Calculated properties

r²SCAN run on niobium vanadium germanide NbVGe4 [C2/m, No. 12] finished: R at λ = 450 nm = 55 %, R at λ = 550 nm = 55 %, R at λ = 633 nm = 52 %, R at λ = 650 nm = 52 %
r²SCAN run on Mg14ZnGa intermetallic [Amm2, No. 38] finished: R at λ = 450 nm = 90 %, R at λ = 550 nm = 90 %, R at λ = 633 nm = 89 %, R at λ = 650 nm = 89 %
r²SCAN run on Cu2PdSnSe4 [I-42m] finished: R at λ = 450 nm = 23 %, R at λ = 550 nm = 22 %, R at λ = 633 nm = 29 %, R at λ = 650 nm = 32 %
r²SCAN run on Sr3ZnIn intermetallic [Cmcm, No. 63] finished: R at λ = 450 nm = 58 %, R at λ = 550 nm = 56 %, R at λ = 633 nm = 64 %, R at λ = 650 nm = 65 %
r²SCAN run on ScTaCr4 intermetallic [F-43m, No. 216] finished: R at λ = 450 nm = 61 %, R at λ = 550 nm = 66 %, R at λ = 633 nm = 69 %, R at λ = 650 nm = 70 %
r²SCAN run on aluminum sulfide Al5S8 [F-43m, No. 216] finished: R at λ = 450 nm = 16 %, R at λ = 550 nm = 13 %, R at λ = 633 nm = 10 %, R at λ = 650 nm = 10 %
r²SCAN run on Cu4Au2Zn intermetallic [I4/mmm, No. 139] finished: R at λ = 450 nm = 56 %, R at λ = 550 nm = 69 %, R at λ = 633 nm = 74 %, R at λ = 650 nm = 76 %
r²SCAN run on Sr2Cu4InGa3 intermetallic [P-4m2, No. 115] finished: R at λ = 450 nm = 64 %, R at λ = 550 nm = 71 %, R at λ = 633 nm = 72 %, R at λ = 650 nm = 72 %